Formula; Space group; Method; Remark; Formation energy from the elements [eV/atom]
Ni4SiGe; #31; r2SCAN meta-GGA; -; -0.40
LaCuAuGa2; I-4m2; PET-OMAD-S (machine-learned potential); -; -0.54
CsRb2Ag3BiSb; #160; DFT (PBEsol); -; -0.28
Ta2Pt2GeSi; #26; vdW-DF2; -; -0.29
CoFe; Pmma; mBEEF; "not the ground state; doubtful: it includes the strain energy of another functional's geometry"; 0.20
Sc2GeCl2; R-3m; HSE06+D3(BJ); doubtful: it includes the strain energy of another functional's geometry; -1.73
TiNbSb; #129; MS0; -; -0.38
Mo2Re2S3Te5; #156; PET-OMat-S (machine-learned potential); doubtful: it includes the strain energy of another functional's geometry; -0.19
LiTaSe3; #161; HSE06 hybrid DFT; -; -0.88
Co8Mn3FeGa4; #221; r2SCAN meta-GGA; -; -0.25
Ga2B2NP3; #156; DFT (PBEsol); -; 0.16
LaSc6AlN8; #12; DFT (PBEsol); -; -1.76
C14F8S2; P21/c; r2SCAN+D3(BJ); -; -0.61
Sr4WSnO8; P4/mmm; WC; doubtful: it includes the strain energy of another functional's geometry; -2.50
W5Cr4; #139; SCAN; doubtful: it includes the strain energy of another functional's geometry; 0.07
ZnMoH6; #166; r2SCAN meta-GGA; -; 0.46
Co2AgCuAl6; #156; rMS-RPBEl; doubtful: it includes the strain energy of another functional's geometry; -0.30
Na4CuBr5; #160; HSE06 hybrid DFT; -; -1.43
Y8AlSb3Te4; R-3m; GAM; doubtful: it includes the strain energy of another functional's geometry; -0.61
MoCoPt6; P4/mmm; r2SCAN meta-GGA; "not the ground state; doubtful: it includes the strain energy of another functional's geometry"; -0.21
SrCd2P2; #164; WC; doubtful: it includes the strain energy of another functional's geometry; -0.61
CaPdIn4; #63; DFT (PBEsol); -; -0.48
NbZnCd2In3; #12; MACE-MPA-0 (machine-learned potential); -; 0.04
ZnZrF6; #163; DFT (PBEsol); -; -3.20
MgMoN2; #166; r2SCAN meta-GGA; -; -0.80
NiPtCuAl3; Pmm2; BEEF-vdW; -; -0.24
Ga2TeSe4; #12; r2SCAN+D3(BJ); -; -0.50
Zr6FeSb2; #189; HSE06 hybrid DFT; doubtful: the reference from which the result counts may be unsound; -0.46
TiNb2S2Se4; P3m1; vdW-DF3-opt1; -; -1.02
Li4MnNiGe2S8; #38; PET-OMat-S (machine-learned potential); -; -0.76
HfZrTi2O8; #89; WC; doubtful: it includes the strain energy of another functional's geometry; -3.52
KNa2Cl3; #164; DFT-LDA; -; -2.02